DFT results

r2SCAN gives CsKHgO2 [I4mm] an average electron effective mass of 0.87 m0.